Simulation summary

[r²SCAN+rVV10] Ca2LaInSe4 [P2/m], at 300 K (remark: These force constants put the top of the spectrum at 230 cm⁻¹, where frozen waves give 243, so the fit is doubtful): 3rd-order/2nd-order force ratio in percent for thermal displacements with classical statistics = 21, four-phonon percentage of the total scattering rate of heat-carrying phonons = 11, coherence contribution to lattice thermal conductivity in percent = 8
[r²SCAN+U] tetragonal Ni1 O6 Rh1 Te1 [P4₂nm], at a temperature of 600 K: 3rd-order/2nd-order force ratio in percent for thermal displacements with classical statistics = 19, four-phonon percentage of the total scattering rate of heat-carrying phonons = 6, coherence contribution to lattice thermal conductivity in percent = 4
[r²SCAN+rVV10] tetragonal silicon diselenide [I4̄2d], at a temperature of 300 K: 3rd-order/2nd-order force ratio in percent for thermal displacements with classical statistics = 15, four-phonon percentage of the total scattering rate of heat-carrying phonons = 10, coherence contribution to lattice thermal conductivity in percent = 1
[r2SCAN] monoclinic Ba1 Ca1 F7 Ga1 [P2/c], at a temperature of 300 K: 3rd-order/2nd-order force ratio in percent for thermal displacements with classical statistics = 21, four-phonon percentage of the total scattering rate of heat-carrying phonons = 12, coherence contribution to lattice thermal conductivity in percent = 35
[r2SCAN] ScGeSbO6 [P42nm], at 300 K: 3rd-order/2nd-order force ratio in percent for thermal displacements with classical statistics = 13, four-phonon percentage of the total scattering rate of heat-carrying phonons = 3, coherence contribution to lattice thermal conductivity in percent = 2
[r2SCAN] cubic thulium nitride [Fm3̄m], at a temperature of 600 K: 3rd-order/2nd-order force ratio in percent for thermal displacements with classical statistics = 16, four-phonon percentage of the total scattering rate of heat-carrying phonons = 21, coherence contribution to lattice thermal conductivity in percent = 2
[r²SCAN+rVV10] CrW2Te2Se4 [Pc], at 600 K: 3rd-order/2nd-order force ratio in percent for thermal displacements with classical statistics = 20, four-phonon percentage of the total scattering rate of heat-carrying phonons = 9, coherence contribution to lattice thermal conductivity in percent = 1
[r2SCAN] orthorhombic Fe2 O1 S2 Sr1 [Pmmn], at a temperature of 300 K: 3rd-order/2nd-order force ratio in percent for thermal displacements with classical statistics = 23, four-phonon percentage of the total scattering rate of heat-carrying phonons = 8, coherence contribution to lattice thermal conductivity in percent = 3
[r2SCAN] trigonal Al1 F6 Li1 Mg1 [P321], at a temperature of 300 K: 3rd-order/2nd-order force ratio in percent for thermal displacements with classical statistics = 16, four-phonon percentage of the total scattering rate of heat-carrying phonons = 6, coherence contribution to lattice thermal conductivity in percent = 15
[r2SCAN] orthorhombic Ca3 P4 [Fdd2], at a temperature of 600 K: 3rd-order/2nd-order force ratio in percent for thermal displacements with classical statistics = 28, four-phonon percentage of the total scattering rate of heat-carrying phonons = 9, coherence contribution to lattice thermal conductivity in percent = 17
[r²SCAN+U] rhombohedral Hf1 Ni2 O6 Sn1 [R3], at a temperature of 600 K: 3rd-order/2nd-order force ratio in percent for thermal displacements with classical statistics = 22, four-phonon percentage of the total scattering rate of heat-carrying phonons = 6, coherence contribution to lattice thermal conductivity in percent = 7
[r²SCAN+U] MnSeO4 [Cmcm], at 600 K: 3rd-order/2nd-order force ratio in percent for thermal displacements with classical statistics = 21, four-phonon percentage of the total scattering rate of heat-carrying phonons = 15, coherence contribution to lattice thermal conductivity in percent = 18